Simulation summary

Crystal & Case & Method & Remark & log10 of net reaction events per site per second at 150 °C, disregarding competing reactions & log10 of net reaction events per site per second at 250 °C, disregarding competing reactions & log10 of net reaction events per site per second at 350 °C, disregarding competing reactions & log10 of net reaction events per site per second at 450 °C, disregarding competing reactions \\
\hline
native oxide of molybdenum, modeled as amorphous MoO3 with 4.1 OH per nm² & reaction SiMe2(NMe2)2 → SiMe2(NMe2)* + NMe2* (SiMe2(NMe2)2 = bis(dimethylamino)dimethylsilane), surface cell area 1.46 nm², p = 10 Pa & transition-state theory on HSE06-D3(BJ)//r2SCAN+rVV10 & r2SCAN+rVV10 missed its lab check on sticking probabilities; a structure isn't fully relaxed; an electron probably moves on adsorption; one patch of a glass that a learned potential made; the adsorbed molecule is an ion; the product can fall back, so it assumes a further step that takes 1 s; with estimated vibrations & -7.7 & -6.6 & -5.8 & -5.4 \\